Simulation summary

1. HgAu7 [No. 225]: r²SCAN+rVV10 surface energy of the lowest termination of the easiest face 0.79 J/m², work function of the lowest termination of the easiest face 4.40 eV
2. Hf2ScN3 [No. 164]: r2SCAN meta-GGA surface energy of the lowest termination of the easiest face 1.64 J/m², work function of the lowest termination of the easiest face 1.93 eV
3. Sc5MgN6 [No. 12]: r2SCAN meta-GGA surface energy of the lowest termination of the easiest face 1.17 J/m², work function of the lowest termination of the easiest face 3.64 eV
4. GaSc2S [No. 63]: r2SCAN meta-GGA surface energy of the lowest termination of the easiest face 0.74 J/m², work function of the lowest termination of the easiest face 3.20 eV
5. NiScP [No. 62]: r2SCAN meta-GGA surface energy of the lowest termination of the easiest face 1.40 J/m², work function of the lowest termination of the easiest face 3.77 eV
6. AlU2C2 [No. 139]: r²SCAN+rVV10 surface energy of the lowest termination of the easiest face 1.51 J/m², work function of the lowest termination of the easiest face 2.81 eV
7. Mn2LaGe2 [No. 139]: r2SCAN meta-GGA surface energy of the lowest termination of the easiest face 0.92 J/m², work function of the lowest termination of the easiest face 3.98 eV
8. Ta5HfC6 [No. 12]: r2SCAN meta-GGA surface energy of the lowest termination of the easiest face 1.77 J/m², work function of the lowest termination of the easiest face 3.43 eV
9. YZr3N4 [Pm-3m]: r2SCAN meta-GGA surface energy of the lowest termination of the easiest face 1.22 J/m², work function of the lowest termination of the easiest face 1.60 eV
10. ZrOsSi [Pnma]: r2SCAN meta-GGA surface energy of the lowest termination of the easiest face 2.14 J/m²
11. Ruddlesden-Popper Ru2Ca3O7: r2SCAN meta-GGA surface energy of the lowest termination of the easiest face 0.88 J/m², work function of the lowest termination of the easiest face 2.58 eV
12. In6RhBa [No. 123]: r2SCAN meta-GGA surface energy of the lowest termination of the easiest face 0.68 J/m²
13. tetragonal Ta5Si3: r2SCAN meta-GGA surface energy of the lowest termination of the easiest face 1.93 J/m², work function of the lowest termination of the easiest face 4.44 eV
14. Sc6Se5S [No. 12]: r2SCAN meta-GGA surface energy of the lowest termination of the easiest face 0.59 J/m²
15. PtSbSe [No. 198]: r²SCAN+rVV10 surface energy of the lowest termination of the easiest face 0.62 J/m², work function of the lowest termination of the easiest face 4.91 eV
16. Sn2HgMgAs4 [No. 82]: r²SCAN+rVV10 surface energy of the lowest termination of the easiest face 0.62 J/m²